Task: estimate the GFN1-xTB (tight binding) result for trigonal Ge1 Sn1 in No. 164.
Answer: elastic constant C44 16.56 GPa, ν_VRH 0.391, calculated Vickers hardness (empirical relation) 1.945 GPa, longitudinal sound speed in the polycrystalline material 3.593 km s⁻¹, vt (polycrystal) 1.521 km s⁻¹ and θD from the mean sound velocity 167.6 K

Task: estimate the PBEsol result for cubic Au1 In2 in No. 225.
Answer: elastic constant C44 24.71 GPa, direction-averaged Drude plasma frequency 7.390 eV, orientationally averaged ρλ figure of merit 11.17 10⁻¹⁶ Ω m², ν_VRH 0.359, longitudinal sound speed in the polycrystalline material 3.135 km s⁻¹ and vt (polycrystal) 1.472 km s⁻¹

Q: What does MACE-MPA-0 (machine-learned potential) give for CuPt-ordered InGaSb₂?
A: The elastic constant C44 is 18.14 GPa, the ν_VRH is 0.297, the calculated Vickers hardness (empirical relation) is 3.165 GPa, the longitudinal sound speed in the polycrystalline material is 3.669 km s⁻¹, the vt (polycrystal) is 1.972 km s⁻¹ and the θD from the mean sound velocity is 204.4 K.

Q: What does PBEsol give for tetragonal As1 Ga3 P2 in No. 119 (on the lattice of In3P2As) (remark: doubtful)?
A: The elastic constant C44 is 35.32 GPa, the ν_VRH is -0.010, the longitudinal sound speed in the polycrystalline material is 4.204 km s⁻¹, the vt (polycrystal) is 2.988 km s⁻¹ and the θD from the mean sound velocity is 324.1 K.

Task: estimate the SevenNet-0 (machine-learned potential) result for CuBiO3 in R-3c.
Answer: elastic constant C44 39.59 GPa

Q: What does SevenNet-l3i5 (machine-learned potential) give for trigonal Cd1 Te3 Zn2 in No. 156?
A: The elastic constant C44 is 14.11 GPa.

Task: estimate the PET-MAD-S 1.6 (machine-learned potential) result for trigonal Sn2 Te3 Zn1 in No. 164.
Answer: elastic constant C44 21.56 GPa, ν_VRH 0.339, longitudinal sound speed in the polycrystalline material 3.137 km s⁻¹, vt (polycrystal) 1.549 km s⁻¹ and θD from the mean sound velocity 168.3 K

Q: What does MACE-MPA-0 (machine-learned potential) give for rhombohedral Cd2 Ge1 O6 Ti1 in No. 146?
A: The elastic constant C44 is 28.65 GPa.